DFT results

Crystal	Symmetry	Method	Result
Ga2AgNi2	P-3m1	r2SCAN meta-GGA	lowest q = 0 optical phonon frequency ν_opt (minus sign if imaginary) 107.6 cm-1
CsCuC2	P4/mmm	HSE06 hybrid DFT	lowest q = 0 optical phonon frequency ν_opt (minus sign if imaginary) 32.05 cm-1
HgCu2SiSeS2Te	Cm	TPSSh	theoretical minimum direct band gap 1.036 eV
Zr4CN3	P-3m1	GGA-PBEsol	formation energy per atom -1.60 eV atom⁻¹